A surface Zn atom (bonded to 4 O; 1.8 Å below the adsorbate-free surface's top heavy atom) beside intact adsorbed RuCp2 on pristine am-InGaZnO4 surface (coverage = 0.86/nm2) was studied in PBEsol ΔSCF on r²SCAN+rVV10 geometries (remark: its lab check passed, but had no case like this; one small patch, and a learned potential made the glass; its calibration, in a metal, may not carry over; a bond of the surface opens), where its Zn 2p3/2 XPS binding energy referred to the vacuum level of the surface before adsorption and calibrated to a single measured peak equals 1027.33 eV.